1. β-silicon nitride, (0001) slab, 5.8 Å film: DFT-PBE ionization energy 6.2 eV
2. baddeleyite-type hafnia, (001) slab, 10.5 Å film: PW91 ionization energy 7.1 eV
3. Ag2O3 (disilver trioxide) in Fdd2, #43, (010) slab, 9.7 Å film: DFT-r2SCAN ionization energy 6.8 eV
4. Al2O3 (aluminum oxide) in R-3, #148, (11-20) slab, 9.7 Å film: HSE06@PBE ionization energy 8.7 eV
5. yellow thallium(I) iodide, freestanding sheet, 2 layers: r2SCAN+rVV10 ionization energy 5.3 eV [measured: TlI (Cmcm): ionisation energy 5.6 eV (p-type)]
6. PdSeO3 (palladium selenite) in P21/m, #11, freestanding sheet, 2 layers: rev-vdW-DF2 ionization energy 5.3 eV
7. monoclinic silver(I) carbonate, (001) slab, 4.9 Å film: DFT-r2SCAN ionization energy 5.9 eV
8. BN (boron nitride), aluminum dopant on a boron site (AlB) in a sheet, 1 in 16: DFT-PBE (remark: doubtful) ionization energy 5.9 eV
9. AlGaN2 in Cm, #8, (010) slab, 6.3 Å film: PBE+D3 ionization energy 5.9 eV
10. GaInP2 in P3m1, #156, (11-20) slab, 8.0 Å film: HSE06@PBE ionization energy 5.8 eV
11. GeAsSe, freestanding sheet: HSE06@PBE ionization energy 6.2 eV
12. TiAsCl in P3m1, #156, freestanding sheet, 1 layer: DFT-PBEsol (remark: doubtful) ionization energy 5.1 eV
13. ThCr2Si2-type Cu2BaS2, (100) slab, 5.8 Å film: DFT-PBE ionization energy 3.5 eV
14. Sn2GeSSe5 in Cm, #8, freestanding sheet, 1 layer: PBE+D3(BJ) (remark: doubtful) ionization energy 5.9 eV
15. Ag3PS4 (silver tetrathiophosphate) in Pmn21, #31, (100) slab, 15.1 Å film: DFT-PBEsol ionization energy 5.6 eV
16. wurtzite aluminum antimonide, (10-10) slab, 7.6 Å film: DFT-PBE ionization energy 4.9 eV [measured: AlSb (phase not stated): ionisation energy 5.22 eV (photothreshold)]